Computed values

Calculations on the reaction O-H* + AlMe2(OiPr) → O-AlMe2* + iPrOH (AlMe2(OiPr) = isopropoxodimethylaluminium) at a full inhibitor layer of (dimethylamino)trimethylsilane (bound by SiMe3(NMe2) + H* → SiC3H9* + C2H7N; 2.8 per nm²) on amorphous SiO₂ with 4.1 OH per 100 Å² of surface (surface cell area 1.45 nm²) with ωB97M-V//r2SCAN+rVV10 (remark: not checked against measurements; one patch of a glass that a learned potential made; the slab has a lower form) yield a transition-state energy (relative to the separated reactants) of -0.05 eV, an activation barrier (from the adsorbed state) of 0.70 eV, a reaction energy (from the separated reactants to the adsorbed products) of -0.82 eV and a reaction energy (from the separated reactants to the separated products) of -0.53 eV.

Calculations on the gas-phase ion-pair process e⁻ + MoCl(NH₂) → MoCl⁺ + NH₂⁻ + e⁻ with ωB97M-V//ωB97X-D3(BJ) (remark: not checked against measurements) yield a thermochemical threshold energy at 0 K of 10.68 eV.

Calculations on S-substituted monoclinic HfO₂(-111) (3.1 O/nm² replaced, initially bare surface) (1.31 nm² supercell) with r2SCAN+rVV10 yield a highest occupied level of the slab's upper half (relative to vacuum) of -6.26 eV and a lowest unoccupied level of the slab's upper half (relative to vacuum) of -3.38 eV.

Calculations on the gas-phase reaction Si(OCH3)3(CH2CH2CH3) + Si(NH2)4 → Si(NH2)(OCH3)2(CH2CH2CH3) + Si(NH2)3(OCH3) (second reactant: a molecular model of an amino group; surface modeled: silicon nitride) with PBE0-D3(BJ)//ωB97X-D3(BJ) (remark: not checked against measurements) yield a reaction enthalpy at 298 K of 0.3 kJ/mol.

With scalar-relativistic LDA, we obtain for an isolated pair of neutral P and Se atoms (lowest electronic state found, head-on collision, by centre-of-mass energy) (remark: not checked against measurements) a distance of closest approach (at 1 eV) of 1.569 Å, a distance of closest approach (at 3 eV) of 1.522 Å, a distance of closest approach (at 10 eV) of 1.408 Å, a distance of closest approach (at 30 eV) of 1.232 Å, a distance of closest approach (at 100 eV) of 0.967 Å and a distance of closest approach (at 300 eV) of 0.720 Å.

Calculations on low-density amorphous InGaZnO₄ (mass density 4.75 g/cm³) containing an O_i defect (at a site where it rests at charge 0 as a peroxide ion, with O bonded to Ga at 1.90 Å, In at 2.28 Å, and O bonded to Zn at 2.15 Å, In at 2.25 Å, In at 2.26 Å, Fermi level at the conduction band minimum, against ½O2) with HISS (remark: a learned potential made the glass; not checked against measurements, and a related check on crystals missed; a single hole may be bound too weakly; one site in one model) yield a formation energy (charge -1) of -0.21 eV.

Calculations on polar orthorhombic ZrO₂ (space group Pca2₁) ((001) film, ε_xx = ε_yy = +1%, lowest unconstrained switching pathway found, 32 f.u. switched) with DFT (PBEsol) (remark: not checked against measurements) yield a switching barrier of 32.8 meV per formula unit.

With r2SCAN+rVV10, we obtain for the reaction Si-O + NH3 → Si-NH2 + H-O of one molecule with one Si-O bond in amorphous SiO_x (x = 1.75) in a supercell of composition Si₄₀O₇₀ (host alone without the guest molecule, one representative 1.61 Å bond in a 142° Si–O–Si linkage, with 4 O ligands on the Si to be attacked and 2 Si on the leaving O) (remark: the glass is a bond-switching model) a Bader charge of the attacked Si of 3.26 e and a Bader charge of the leaving O of -1.64 e.